Computed values

With r²SCAN, we obtain for ErPt2In (P63/mmc) (remark: 4f moments left out) a magnetic moment per atom of 0.00 Bohr magnetons per atom. With r²SCAN, we obtain for V6Ir6Be2Ge5 (P3m1) a magnetic moment per atom of 0.00 Bohr magnetons per atom. Calculations on Fe5NiAs6 (C2/m, #12) with r²SCAN yield a magnetic moment per atom of 0.21 Bohr magnetons per atom. Calculations on Co2FeCl7 (P1) with r²SCAN+U yield a magnetic moment per atom of 0.00 Bohr magnetons per atom.